Computed values

crystal  symmetry  method  result
C5H9Br4FeN2  P21, monoclinic  r2SCAN+rVV10  electron effective mass 27.00 mₑ
Ca4RuIn  C2/c  r²SCAN  magnitude of e²qQ/h at the In site 143 MHz; highest pure quadrupole resonance frequency of indium 23.7 MHz
SnTaF7 (tin tantalum fluoride)  P21/m, monoclinic  r²SCAN  m*_DOS,h 11 mₑ; effective density of states for holes at T = 300 K 9.5e+20 per cm³; energy separation ΔE to the next valence band 0.00 eV
Li2WSiN4  I-4, tetragonal  HSE06  computed bandgap energy 3.77 eV
Rb2CdNpO6  Fm-3m  r²SCAN  Cd-4d N(EF) per eV per Cd atom 0.10; Np-6d N(EF) per eV per Np atom 0.007; Np-5f N(EF) per eV per Np atom 0.46; O-2p N(EF) per eV per O atom 0.61
BaFeO4 (barium iron oxide)  Pnma, orthorhombic  r2SCAN+U shifted to the HSE06 gap  E_onset (direct absorption, α = 1/μm) 3.29 eV; computed absorption onset energy minus bandgap 0.03 eV; E_onset (direct absorption, α = 10/μm) 3.42 eV; direct optical absorption coefficient α at λ = 589 nm 0.00 per μm; photovoltaic efficiency limit of a 0.5 μm film from direct optical transitions 2.3 %
HgS (mercury sulfide)  P42/mnm, tetragonal  r2SCAN+rVV10  average net Bader charge per Hg atom 0.60 e; average net Bader charge per S atom -0.60 e
NiGa(BO3)2  P-1, triclinic  r2SCAN+U  stiffness matrix element C24 7.1 GPa; stiffness matrix element C25 4.7 GPa; stiffness matrix element C26 0.9 GPa; stiffness matrix element C34 -10.0 GPa; stiffness matrix element C35 -3.5 GPa; stiffness matrix element C36 0.8 GPa